- TaZr2 in #164: DFT (r2SCAN) shear modulus 22 GPa, Young's modulus 63 GPa
- TlPt2Se3 in P-3m1: r²SCAN+rVV10 net magnetic moment 0.00 μB per atom
- Hg10GeTcSe4S8 in #1: r²SCAN+rVV10 largest atomic moment 2.99 μB, lead of parallel spins over the best other order -17 meV per magnetic atom
- NaMnAlO4 in Pmmn: a learned potential, on a structure that the potential relaxed and DFT didn't volume by a learned potential, on a structure that it relaxed and DFT didn't 10.94 Å³ per atom, formation energy by a learned potential, on a structure that it relaxed and DFT didn't -2.511 eV per atom, energy above rivals by a learned potential, on a structure that it relaxed and DFT didn't -3 meV per atom
- NiPt2Si6 in P-3m1: DFT (r2SCAN) density 7.56 g/cm³, energy above competing phases 47 meV/atom, cohesive energy 5.27 eV/atom, states at Fermi level 0.25 per eV per atom
- YZrP2 in P4/mmm, interstitial He: DFT (r2SCAN) (remark: in a cell of 16 atoms) binding energy of one added He atom -2.56 eV, volume that one added He atom takes up 7.9 Å³
- Li3Fe3Ga2Se8 in P-4: DFT (r2SCAN) formation energy -0.78 eV per atom
- CsPt5SbTe2 in Cmmm: DFT (r2SCAN) density 11.35 g/cm³, energy above competing phases 106 meV/atom, cohesive energy 4.41 eV/atom, states at Fermi level 0.42 per eV per atom
- Ga3Ni3Ge2 in #166, (10-17)-oriented surface, spin polarization neglected: DFT (r2SCAN) surface energy 1.23 J/m²
- ZnLiI3 in #1: r²SCAN+rVV10 density 4.34 g/cm³, energy above competing phases 44 meV/atom, cohesive energy 2.44 eV/atom
- Al4Ge3O12 in #23: hybrid DFT (HSE06) calculated band gap 5.26 eV
- SnCuNi4CsS2 in #123: r²SCAN+rVV10 volume 16.6 Å³ per atom